Computed values

crystal	space group	method	result
VWCN	P3m1	DFT-PBEsol	DOS within ~0.2 eV of EF 0.549 states/eV per atom
Co-Ni compound Co3Ni	R-3m	DFT-PBEsol	formation enthalpy 0.01 eV atom⁻¹